Computed values

Sc3Ga2Al3P8 (No. 35), -1.6% (001) biaxial strain by r²SCAN → first-shell Al bond distance (max.) 2.373 Å, strain perpendicular to the (001) plane 1.775 %
K2Fe2AlGaH12 (No. 5), +1.5% (001) biaxial strain by r²SCAN → first-shell Al bond distance (max.) 1.801 Å, strain perpendicular to the (001) plane -1.037 %
TiTaCo2Al4 (No. 25) by r²SCAN → first-shell Al bond distance (max.) 3.012 Å
InGaAl8As4P6 (No. 6), -1.5% (001) biaxial strain by HSE06 → first-shell Al bond distance (max.) 2.462 Å, strain perpendicular to the (001) plane 0.793 %
C6H8Al2O4 (No. 2), under 4.5 GPa by rVV10 → first-shell Al bond distance (max.) 1.933 Å, ΔV/V0 -14.04 %
WTa2Al8 (C2/m), -2% uniaxial strain along [001] by r²SCAN → first-shell Al bond distance (max.) 2.927 Å, average lateral strain 0.606 %
CoPtNi3Al3 (No. 38) by r²SCAN → first-shell Al bond distance (max.) 2.785 Å
Ru2Ni3Al3Si2 (Amm2) by r²SCAN → first-shell Al bond distance (max.) 2.940 Å